When c-BAs (biaxial ε∥ = +0.8%, (111) plane) is calculated with PBE0, the calculated band gap is 2.50 eV. Experimentally, unstrained BAs (zincblende, F-43m) has a band gap of 1.82 eV.
When BeZnS2 in P3m1 is calculated with DFT-PBEsol, the static relative permittivity is 8.1.
When La3ScN in Pm-3m is calculated with PET-MAD-S 1.6 (machine-learned potential), the polycrystalline P-wave velocity is 3.660 km s⁻¹, the transverse elastic wave velocity in the polycrystal is 1.972 km s⁻¹ and the θD from elastic constants is 218.2 K.
We ran DFT-PBEsol on B8P7N in P3m1 and found that its bulk modulus B is 182 GPa.